{"formula": "beta-silicon nitride", "case": "titanium-aluminum pair (Ti_Si–Al_Si), charge 0, spin 1/2, about C1 symmetry, nucleus: Si with 4 N at 1.73 to 1.74 Å, 3.34 Å from the atom with the most spin", "xc": "HSE06", "remark": "the isotropic part lacks core polarization", "weakest principal silicon-29 hyperfine coupling [MHz]": 4.26, "intermediate-magnitude principal value of the ²⁹Si hyperfine tensor [MHz]": 5.71, "²⁹Si A-tensor eigenvalue of greatest magnitude [MHz]": 5.93}
{"formula": "diamond cubic Si", "sg": "Fd-3m", "case": "Se on Si's site next to interstitial Cl, charge 0, spin 1/2, about Cs symmetry, nucleus: Si with 4 Si at 2.35 to 2.36 Å, 4.65 Å from the atom with the most spin, mean of 2 alike", "xc": "HSE06", "remark": "probably depends on the cell's size; sensitive to the k-mesh; the isotropic part lacks core polarization", "weakest principal silicon-29 hyperfine coupling [MHz]": -21.5, "intermediate-magnitude principal value of the ²⁹Si hyperfine tensor [MHz]": -21.5, "²⁹Si A-tensor eigenvalue of greatest magnitude [MHz]": -22.1}
{"formula": "β-silicon carbide", "case": "nitrogen-boron pair (N_C–B_C), 3C polytype, charge +1, spin 1/2, about Cs symmetry, nucleus: Si with 4 C at 1.88 to 1.90 Å, 4.76 Å from the atom with the most spin, mean of 2 alike", "xc": "HSE06", "remark": "the isotropic part lacks core polarization", "weakest principal silicon-29 hyperfine coupling [MHz]": 1.00, "intermediate-magnitude principal value of the ²⁹Si hyperfine tensor [MHz]": 1.47, "²⁹Si A-tensor eigenvalue of greatest magnitude [MHz]": -7.40}
{"formula": "sinoite (disilicon dinitride oxide)", "case": "vanadium substitutional on silicon, charge -1, spin 1, about C1 symmetry, nucleus: Si with 1 O at 1.64 Å and 3 N at 1.67 to 1.74 Å, 3.0 Å from the atom with the most spin, mean of 2 alike", "xc": "HSE06", "remark": "the isotropic part lacks core polarization", "weakest principal silicon-29 hyperfine coupling [MHz]": -11.0, "intermediate-magnitude principal value of the ²⁹Si hyperfine tensor [MHz]": -11.3, "²⁹Si A-tensor eigenvalue of greatest magnitude [MHz]": -13.5}